Computed values

Formula, Case, Theory, Remark, Electric quadrupole coupling constant C_Q of the ²H nucleus [MHz], Electric-field-gradient (EFG) asymmetry η
amorphous In-Ga-Zn oxide (In:Ga:Zn = 4:2:3), "H atom (of a hydroxyl; nearest O at 1.010 and 1.50 Å; its O has In at 2.08 Å (which has 6 O), In at 2.18 Å (5 O), Zn at 2.27 Å (5 O)) at interstitial H (charge +1; as a hydroxyl; nearest metals Zn at 2.5 Å, Zn at 2.5 Å, In at 2.5 Å, Ga at 2.8 Å and Ga at 2.8 Å)", LAK on r2SCAN geometries, "such values missed their lab check, which had only other elements; a learned potential made the glass", 0.168, 0.13
amorphous In-Ga-Zn oxide (In:Ga:Zn = 5:1:3), "H atom (of a hydroxyl; nearest O at 0.969 and 2.27 Å; its O has Zn at 2.03 Å (which has 4 O), In at 2.36 Å (6 O), In at 2.39 Å (6 O)) at interstitial H (charge +1; as a hydroxyl; nearest metals Zn at 2.4 Å, In at 2.7 Å, Ga at 2.8 Å, In at 2.8 Å and Zn at 3.0 Å)", LAK on r2SCAN geometries, "such values missed their lab check, which had only other elements; a learned potential made the glass", 0.296, 0.05
a-Ga-Zn-O (cation ratio Ga:Zn = 2:1), "H atom (of a hydroxyl; nearest O at 0.984 and 1.88 Å; its O has Zn at 1.94 Å (which has 4 O), Zn at 2.03 Å (3 O), Zn at 2.10 Å (4 O)) at interstitial H (charge -1; as a hydroxyl; nearest metals Zn at 2.6 Å, Zn at 2.6 Å, Zn at 2.6 Å, Zn at 2.7 Å and Zn at 2.7 Å)", r²SCAN, "such values missed their lab check, which had only other elements; a learned potential made the glass; metals trap two of the electrons, and in HSE06 such forms are almost never as stable as charge +1; includes a lasting rearrangement of the glass", 0.235, 0.01
amorphous InGaZnO4 (cooled at 270 K/ps), "H atom (neighbours Ga at 1.60 Å (which has 3 O), In at 1.98 Å (4 O); nearest O at 2.51 and 2.56 Å) at an O vacancy holding one H (charge -1; as H on metal; the missing O was bonded to 2 In, 1 Ga and 1 Zn; nearest metals Zn at 1.8 Å, In at 1.8 Å, Ga at 1.9 Å, In at 2.7 Å and Ga at 3.3 Å)", r²SCAN, "such values missed their lab check, which had only other elements; a learned potential made the glass; it may ionize in a larger cell; metals trap two of the electrons, and in HSE06 such forms are almost never as stable as charge +1; includes a lasting rearrangement of the glass", 0.086, 0.13
a-In-Ga-O (cation ratio In:Ga = 1:1), "H atom (of a hydroxyl; nearest O at 0.980 and 2.03 Å; its O has In at 2.17 Å (which has 5 O), In at 2.34 Å (6 O), In at 2.59 Å (7 O)) at interstitial H (charge +1; as a hydroxyl; nearest metals In at 2.7 Å, In at 2.7 Å, In at 2.9 Å, Ga at 2.9 Å and In at 3.0 Å)", LAK on r2SCAN geometries, "such values missed their lab check, which had only other elements; a learned potential made the glass", 0.251, 0.05
a-Ga-Zn-O (cation ratio Ga:Zn = 5:1), "H atom (neighbours Ga at 1.69 Å (which has 3 O), Ga at 1.73 Å (4 O); nearest O at 2.50 and 2.56 Å) at an O vacancy holding two H (charge 0; as two H on metals; the missing O was bonded to 3 Ga; nearest metals Ga at 1.6 Å, Ga at 2.0 Å, Ga at 2.1 Å, Ga at 3.5 Å and Ga at 3.5 Å)", LAK on r2SCAN geometries, "such values missed their lab check, which had only other elements; a learned potential made the glass", 0.071, 0.26
amorphous In-Ga-Zn oxide (In:Ga:Zn = 1:2:1), "H atom (of a hydroxyl; nearest O at 0.971 and 2.24 Å; its O has Ga at 1.90 Å (which has 4 O), Ga at 1.97 Å (5 O)) at interstitial H (charge +1; as a hydroxyl; nearest metals Ga at 2.4 Å, Ga at 2.4 Å, Zn at 2.4 Å, Ga at 2.7 Å and Zn at 2.8 Å)", HSE06 on r2SCAN geometries, "such values missed their lab check, which had only other elements; a learned potential made the glass", 0.280, 0.06
amorphous In-Ga-Zn-O (In:Ga:Zn = 5:1:6), "H atom (of a hydroxyl; nearest O at 0.966 and 2.38 Å; its O has In at 2.16 Å (which has 6 O), Zn at 2.16 Å (5 O), Zn at 2.18 Å (5 O)) at interstitial H (charge +1; as a hydroxyl; nearest metals Zn at 2.6 Å, Zn at 2.6 Å, In at 2.6 Å, Zn at 2.8 Å and Zn at 2.8 Å)", r²SCAN, "such values missed their lab check, which had only other elements; a learned potential made the glass; includes a lasting rearrangement of the glass", 0.302, 0.04